First-principles data

With DFT-PBEsol, we obtain for rock salt hafnium(III) nitride (ε_[111] = +1.2%, uniaxial) a density of states within about 0.2 eV of the Fermi level of 0.304 states/eV per atom, a mean Fermi velocity of 10.78 10⁵ m/s, an energy relative to the unstrained cell of 1.525 meV/atom and a uniaxial stress, positive in tension of 3.849 GPa.
Calculations on double perovskite Sr2CoNbO6 (space group #225) with DFT-PBEsol yield a volume of 11.5 Å³ per atom.
With DFT (LDA), we obtain for C12H4P2Se2 (space group P-1) (remark: doubtful) a hole mass (harmonic mean over directions) of 1.954 m_e.
With rVV10, we obtain for lead(IV) fluoride (space group #15) a mean electron effective mass of 0.40 electron masses.
With vdW-DF3-opt2, we obtain for Au8Zn2Cd (space group #12) a density of states within about 0.4 eV of the Fermi level of 0.261 states/eV per atom.
Calculations on CaZnPH (space group #166) with MS-B86bl (remark: doubtful: it includes the strain energy of another functional's geometry) yield a formation energy of -0.66 eV per atom.
With DD-RSH-CAM, we obtain for OsO2F4 (space group P61) (+1.5% biaxial strain in the (0001) plane) a calculated smallest direct gap of 6.162 eV.
With GLLB-SC, we obtain for PbZnSSe (space group #186) (in the HgZnSSe lattice) a calculated band gap of 1.13 eV.
With DFT-HSE06, we obtain for LaSeO (space group #64) (in the LaSO lattice) a calculated band gap of 1.40 eV.
Calculations on ScHfMn4 (space group P4/mmm) with DFT-PBEsol yield a volume of 13.6 Å³ per atom.
Calculations on ZrIr7 (space group #225) with rMS-RPBEl yield a density of states within about 0.2 eV of the Fermi level of 0.733 states/eV per atom.
With DFT-PBEsol, we obtain for Lu2SSe2 (space group #71) (ε_[001] = -2%, uniaxial) a volume of 24.7 Å³ per atom.